Computed values

We ran rev-vdW-DF2 on CH3CH(CH3)OH on Ir(111) in the presence of preadsorbed acac (3.1 ligands/nm²) (1.61 nm² cell, acac: acetylacetonate) (remark: the layer has a lower arrangement that the search missed; the search may have missed a lower arrangement of the layer) and found that its net charge of the adsorbed species by Bader analysis is 0.09 e, its Δφ on adsorption is 0.05 eV and its highest harmonic vibrational frequency of the adsorbate is 3497 cm-1.
We ran HSE06 hybrid DFT on interstitial-type O defect near the interface of an orthorhombic Hf0.5Zr0.5O2(100) layer on non-crystalline Al2O3 (0.6 Å into the orthorhombic Hf0.5Zr0.5O2 from interface 1, bonded to 1 Hf + 1 O + 1 Zr at charge 0, bonded to 2 Al + 1 Hf + 1 Zr at charge -2) (remark: one site in one model; a metastable level; the defect moves or rebonds away from this site; this method missed its lab check) and found that its defect charge transition energy (0/-1) above the valence band edge of orthorhombic Hf0.5Zr0.5O2 is 3.05 eV, its (0/-1) transition level below the conduction band minimum of orthorhombic Hf0.5Zr0.5O2 is 2.52 eV, its thermodynamic charge-state transition energy (0/-1) measured from the valence band top of amorphous Al2O3 is 2.73 eV and its E_CBM(a-Al2O3) − ε(0/-1) is 2.71 eV.
When an O atom (bonded to 3 Ga at 1.84 to 2.13 Å) (the lower in coupling of 2 such) in amorphous form of Ga2O3 (pristine, quenched model 7) is calculated with HSE06 on r2SCAN geometries (remark: such values missed their lab check; a learned potential made the glass; the sign means little, as η is near 1), the ¹⁷O NMR quadrupolar coupling parameter C_Q is -5.31 MHz.
We ran r2SCAN+rVV10 on the reaction CH3* + H* → CH4(g) (recombinative desorption) at two neighbouring top atoms (C-CH3 and C-H) on diamond(111) that is otherwise H-covered (0.88 nm² surface cell) (remark: this method missed its lab check on barriers; a spin crossing wasn't calculated; a structure isn't fully relaxed) and found that its activation barrier for the reverse reaction, starting from the adsorbed products is 0.62 eV.
We ran rev-vdW-DF2 on the reaction Ni(cyclo[C(CHCH3)CHCHCHCH])(EtCp)* → Ni(EtCp)* + cyclo[C(CHCH3)CHCHCHCH]* on Al-terminated Ni2Al3(10-11) (remark: this method puts whole depositions too far uphill) and found that its reaction energy with each species adsorbed separately is -0.95 eV.
We ran r2SCAN on r2SCAN+rVV10 geometries on the reaction Si-O + CH3OH → Si-OCH3 + H-O of one molecule with one Si-O bond in amorphous organosilicate dielectric (SiCOH) averaging 0.33 methyl groups per silicon atom (simulated as Si30C10O55H30) (for one 1.62 Å Si–O bond chosen for its low-energy transition state, attacked Si coordinated by 4 O, leaving O by 2 Si, Si–O–Si angle 122°) (remark: the same calculation in r2SCAN+rVV10 missed its lab check on reaction energies; the glass is a bond-switching model) and found that its reaction energy ΔE referenced to the isolated molecule and the bare glass, negative if favorable is -0.02 eV.
We ran RPBE on rescaled r2SCAN geometries on an additional B atom in a-Ti42Si8N50 (zero-point energy omitted, average of the model structures) (remark: not checked against measurements; a cell of the glass isn't fully settled; the settled glass's own saddles weren't calculated, which makes the barrier unsure; an unconverged hop may be higher; for H in metallic glasses such barriers are mostly above the measured ones; a learned potential made the glass) and found that its activation energy for B permeation per atom, with respect to α-rhombohedral B is 2.02 eV.
We ran rev-vdW-DF2//r2SCAN+rVV10 on the etch step H(g) → H (on the site's own Si), with the surface's N-Si parted (the first reaction of H• near the Si-N back bond (to *NH) of (*N)2(*NH)SiF) on β-Si3N4(0001) with 6.0 × 10¹⁴ F/cm² and 6.0 × 10¹⁴ NH/cm² (1.50 nm² supercell) (remark: r2SCAN+rVV10 missed its lab check on barriers; a lower path may exist; another bond may react more easily; semilocal DFT tends to lower or remove radicals' barriers; the saddle may be that of another motion) and found that its forward barrier from the adsorbed state is 0.97 eV, its ΔE‡ measured from the separated reactants is 0.88 eV, its reverse barrier height is -0.02 eV and its overall activation barrier ΔE‡ (largest uphill difference between any state and a subsequent one) is 0.99 eV.
When the band of the O-H stretch of OH bonded to Si (the higher in wavenumber of 2 such; one mode per cell) at the reacting site after the step O-HfCl3* + Me2NNH2 → O-HfCl2(NHNMe2)* + HCl (earlier: HfCl4 binds at O-H and loses Cl as HCl) on (101) surface of α-cristobalite SiO2 with 4.9 Q³ silanols/nm² (1.6 nm² supercell) is calculated with DFT (PBEsol) (remark: the product may have lower forms), the d_avg of the bonds involved in the stretching mode is 0.970 Å.
When HCOOH* → COOH* + H* on acac-precovered Mo(110) (2.3 acac/nm²) (1.75 nm² cell, acac: acetylacetonate) is calculated with RPBE//rev-vdW-DF2 (remark: the layer has a lower arrangement that the search missed; any barrier to entering the layer is left out; the saddle is mainly another motion than the bond's breaking), the transition-state energy referenced to the vapour-phase reactant is 0.15 eV.
We ran r2SCAN-D4//ωB97X-D3(BJ) on the post-reaction complex of the ligand exchange TaH3I2 + AlH3 → TaH4I + AlH2I in the gas phase (spin singlet) (remark: not checked against measurements) and found that its enthalpy at 298 K with respect to the infinitely separated reactants is -153.4 kJ mol⁻¹.
We ran r2SCAN meta-GGA on a F(i) center in monoclinic HfO2 (charge state -1) and found that its minimum principal value of the onsite force-constant tensor Φii of the fluorine atom is 4.3 eV/Å², its on-site IFC of F (intermediate axis) is 11.4 eV/Å² and its on-site force constant of F along the stiffest direction is 16.0 eV/Å².
We ran r2SCAN meta-GGA on a Si(O) center in cubic In2O3 (charge state +4, Si relaxed off-center, resembling an interstitial–vacancy pair) and found that its 4th shortest Si···In contact distance among In atoms adjacent to Si or to its initial position is 4.82 Å and its k_stretch(Si–In) for the 4th closest In to Si among those adjacent to it or to its initial site is 0.3 eV/Å².
When polar orthorhombic (Pca21) HfO2 with Y on 6.25% of the cation sites and compensating vacancies on 1.56% of the O sites (epitaxial constraint: polar phase (001), biaxial strain -2%, orientation of lowest energy for this phase, 1 SQS, Hf30Y2O63) is calculated with DFT (PBEsol) (remark: not checked against measurements), the total energy relative to the ferroelectric orthorhombic (Pca2_1) film is -23.8 meV per formula unit.
We ran ωB97M-V/SMD//B3LYP-D4 on aqueous-phase, H3PO4-facilitated hydrolysis of the B-N linkage in the B(NH2)2-NHB(NH2)2 cluster model of boron nitride (1 M etchant, 3 more waters treated explicitly, associative channel) (remark: this method missed its lab check; probably overstates the barrier, as another protonated group would leave first) and found that its effective activation Gibbs energy at 25 °C (maximum rise above the lowest preceding minimum, reactants included) is 65.7 kJ mol⁻¹ and its per-bond log10 TST rate (rate in s⁻¹) for 1 M etchant at T = 25 °C is 1.3.
We ran HISS on C on O's site with added F near the interface of amorphous HfO2 on amorphous InGaZnO4 (0.9 Å into the amorphous InGaZnO4 from interface 1) (remark: one site in one model; includes a wider rearrangement of the stack; not checked against measurements) and found that its E_bind of F (isolated-atom reference, positive = stable against loss of the atom), same charge +2 with and without the atom is 2.94 eV, its E_bind of F (isolated-atom reference, positive = stable against loss of the atom), same charge +1 with and without the atom is 4.56 eV and its E_bind of F (isolated-atom reference, positive = stable against loss of the atom), same charge 0 with and without the atom is 2.56 eV.
When GaSb (F-43m) with Cd replacing 1.56% of the Ga atoms (2.7×10²⁰ cm⁻³) (periodic doping, neutral charge state, lattice vectors held at pristine r2SCAN+rVV10 values, SOC off) is calculated with r2SCAN meta-GGA (remark: not checked against measurements), the free-hole count per dopant is 1.
We ran r2SCAN+rVV10 on a C(Se) center in rhombohedral Bi2Se3 (Wyckoff position 6c, coordinated by 3 Bi at an average distance of 2.85 Å) (remark: this charge state isn't settled) and found that its local magnetic moment on the C atom in charge state -1, within its PAW sphere is 0.41 μ_B.
When Pca2₁ HfO2 with Al on 6.25% and Ta on 6.25% of the cation sites ((001) film, -2% biaxial strain, Hf28Al2Ta2O64 SQS cell, homogeneous polarization switching via the tetragonal phase) is calculated with r2SCAN+rVV10, the volume per cation at the transition state is 31.88 Å3 and the calculated bandgap energy (at the transition state) is 4.34 eV.
When Sb on Ge's site in Ge4SeS3 in P-1 (an ordered alloy, on the 2i site with 3 S neighbours at a mean 2.44 Å) is calculated with r2SCAN+rVV10 with HSE06 band edges (remark: this method missed its lab check on levels), the ZPL for capture of a valence-band hole (initial charge state -1) is 0.88 eV, the relaxation energy E_rel (hole capture, initial charge -1) is 0.47 eV, the mean phonon energy Eph for capture of a hole by the -1 charge state is 16 meV, the S (Huang–Rhys, lower bound) for h⁺ capture at q = -1 is 28.9, the classical NMP hole-capture barrier (initial charge state -1) is 0.09 eV and the free-to-bound emission linewidth at 300 K (hole capture in charge state -1) is 0.37 eV.
We ran rev-vdW-DF2 on the reaction Al(CH3)* → Al* + CH3* on Al-terminated D023-ZrAl3(110) and found that its dTS(Al-C), breaking bond is 2.36 Å, its magnitude of the imaginary frequency at the transition state in the rigid-slab approximation is 207 cm-1, its transition-state net Bader charge of the adsorbate is -0.50 e and its ZPE correction to the forward barrier is -0.04 eV.
We ran r2SCAN+rVV10 on rev-vdW-DF2 geometries on an ordered monolayer of the carboxylic acid C5H10O2 (R-COOH → RCOO* + ½ H2, R = butyl) on clean Ta-terminated θ-TaN(0001) (surface density 4.48 molecules per nm², 1 in each cell) (remark: not checked against measurements; the uncoated surface has a lower, rebuilt form; a carboxylate has bent over, and binds through its carbon too) and found that its SAM formation energy per molecule vs the unfunctionalized surface and gas-phase precursor (negative if exothermic) is -3.60 eV.
When an In atom (neighbours O at 2.12, 2.13, 2.20, 2.22, 2.25 and 2.42 Å; nearest metal In at 3.25 Å) in amorphous In-Zn oxide (In:Zn = 2:1) (defect-free, quenched sample 8) is calculated with r2SCAN ΔSCF (remark: not checked against measurements; a learned potential made the glass), the ΔBE(In 3d) relative to the In mean in the defect-free film is 0.08 eV.
When the reaction Si-O + HF → Si-F + H-O of one molecule with one Si-O bond in amorphous La2Si2O7 network (at one 1.61 Å bond picked as typical, with the attacked Si bonded to 4 O, and the leaving O to 1 Si and 3 La at angles of 94°, 96° and 145° to the bond, before the molecule comes) is calculated with r2SCAN+rVV10 (remark: a learned potential made the glass), the Bader charge on the attacked Si atom is 3.21 e and the net Bader charge on the departing O is -1.55 e.